With optB88-vdW//rev-vdW-DF2, we obtain for NH2CH2CH2NH2 adsorbed on Al/Ni-terminated NiAl(110) (remark: the same calculation in rev-vdW-DF2 missed its lab check on binding energies) a ΔG_ads (harmonic approximation, 200 °C, 10 Pa) of -0.15 eV, a ΔG_ads (harmonic approximation, 300 °C, 10 Pa) of 0.13 eV and a ΔG_ads (harmonic approximation, 400 °C, 10 Pa) of 0.41 eV.
With RPBE//rev-vdW-DF2, we obtain for BCl3 adsorbed on the Mo(321) surface (remark: the same calculation in rev-vdW-DF2 missed its lab check on binding energies; some starts fell apart, so it may be short-lived) a ΔG_ads (harmonic approximation, 200 °C, 10 Pa) of -0.07 eV, a ΔG_ads (harmonic approximation, 300 °C, 10 Pa) of 0.17 eV and a ΔG_ads (harmonic approximation, 400 °C, 10 Pa) of 0.41 eV.
With r²SCAN+rVV10//rev-vdW-DF2, we obtain for adsorbed Al(CH3)2Br on Al-terminated Al3Ta(110) (remark: the same calculation in rev-vdW-DF2 missed its lab check on binding energies) a ΔG_ads (harmonic approximation, 200 °C, 10 Pa) of -0.33 eV, a ΔG_ads (harmonic approximation, 300 °C, 10 Pa) of -0.05 eV and a ΔG_ads (harmonic approximation, 400 °C, 10 Pa) of 0.23 eV.
Calculations on CH3C(O)NCH2 adsorbed on the Ru(10-15) surface with RPBE//rev-vdW-DF2 (remark: the same calculation in rev-vdW-DF2 missed its lab check on binding energies) yield a ΔG_ads (harmonic approximation, 200 °C, 10 Pa) of -0.70 eV, a ΔG_ads (harmonic approximation, 300 °C, 10 Pa) of -0.41 eV and a ΔG_ads (harmonic approximation, 400 °C, 10 Pa) of -0.13 eV.
With r²SCAN+rVV10//rev-vdW-DF2, we obtain for MoO2Br2(ads) on hex. MoSi2(10-11) (Si-term.) (remark: the same calculation in rev-vdW-DF2 missed its lab check on binding energies) a ΔG_ads (harmonic approximation, 200 °C, 10 Pa) of -2.43 eV, a ΔG_ads (harmonic approximation, 300 °C, 10 Pa) of -2.13 eV and a ΔG_ads (harmonic approximation, 400 °C, 10 Pa) of -1.84 eV.
Calculations on atomic Br adsorbed on Si-terminated C54-TiSi2(111) with RPBE//rev-vdW-DF2 (remark: the same calculation in rev-vdW-DF2 missed its lab check on binding energies) yield a ΔG_ads (harmonic approximation, 200 °C, 10 Pa) of -1.44 eV, a ΔG_ads (harmonic approximation, 300 °C, 10 Pa) of -1.24 eV and a ΔG_ads (harmonic approximation, 400 °C, 10 Pa) of -1.04 eV.
With RPBE//rev-vdW-DF2, we obtain for adsorbed HCHO on Si-terminated NbSi2(10-12) (remark: the same calculation in rev-vdW-DF2 missed its lab check on binding energies; the surface itself rearranges) a ΔG_ads (harmonic approximation, 200 °C, 10 Pa) of 0.25 eV, a ΔG_ads (harmonic approximation, 300 °C, 10 Pa) of 0.51 eV and a ΔG_ads (harmonic approximation, 400 °C, 10 Pa) of 0.78 eV.
With RPBE//rev-vdW-DF2, we obtain for AlF3 adsorbed on Rh(111) (remark: the same calculation in rev-vdW-DF2 missed its lab check on binding energies) a ΔG_ads (harmonic approximation, 200 °C, 10 Pa) of 0.64 eV, a ΔG_ads (harmonic approximation, 300 °C, 10 Pa) of 0.87 eV and a ΔG_ads (harmonic approximation, 400 °C, 10 Pa) of 1.11 eV.
Calculations on Al(N(CH3)2)2(iPr-amd) adsorbed on Al/Co-terminated CoAl(110) (iPr-amd: N,N'-diisopropylacetamidinate) with optB88-vdW//rev-vdW-DF2 (remark: the same calculation in rev-vdW-DF2 missed its lab check on binding energies) yield a ΔG_ads (harmonic approximation, 200 °C, 10 Pa) of -0.30 eV, a ΔG_ads (harmonic approximation, 300 °C, 10 Pa) of 0.07 eV and a ΔG_ads (harmonic approximation, 400 °C, 10 Pa) of 0.44 eV.
With RPBE//rev-vdW-DF2, we obtain for CH3NNH adsorbed on the Pt(111) surface (remark: the same calculation in rev-vdW-DF2 missed its lab check on binding energies) a ΔG_ads (harmonic approximation, 200 °C, 10 Pa) of 0.71 eV, a ΔG_ads (harmonic approximation, 300 °C, 10 Pa) of 0.97 eV and a ΔG_ads (harmonic approximation, 400 °C, 10 Pa) of 1.23 eV.
Calculations on Co(acac)2 adsorbed on Co/Si-terminated CoSi2(110) (acac: acetylacetonate) with r²SCAN+rVV10//rev-vdW-DF2 (remark: the same calculation in rev-vdW-DF2 missed its lab check on binding energies; may be bound too weakly, as this method favours another spin) yield a ΔG_ads (harmonic approximation, 200 °C, 10 Pa) of -1.59 eV, a ΔG_ads (harmonic approximation, 300 °C, 10 Pa) of -1.25 eV and a ΔG_ads (harmonic approximation, 400 °C, 10 Pa) of -0.91 eV.
With r²SCAN+rVV10//rev-vdW-DF2, we obtain for AlHF2 adsorbed on Ir(111) (remark: the same calculation in rev-vdW-DF2 missed its lab check on binding energies; a bond is so stretched that an adsorbate may be little more than its pieces) a ΔG_ads (harmonic approximation, 200 °C, 10 Pa) of -1.86 eV, a ΔG_ads (harmonic approximation, 300 °C, 10 Pa) of -1.61 eV and a ΔG_ads (harmonic approximation, 400 °C, 10 Pa) of -1.37 eV.